Si dangling bond with three N back-bonds plus an added F atom near the interface between Si3N4 and GaN(1-100), 4.5 angstroms inside the Si3N4 (amorphous) from interface 1 by r2SCAN meta-GGA (remark: one site in one model; the site was built around H, so may be tight; a lower structure may be missing; not checked against measurements) => passivation energy ΔE_pass w.r.t. molecular F2 at EF − E_VBM = Eg/2 in GaN (< 0 if exothermic) -4.12 eV, passivation reaction energy (negative if exothermic) from HF, releasing 1/2 H2, Fermi level at mid-gap of GaN -1.31 eV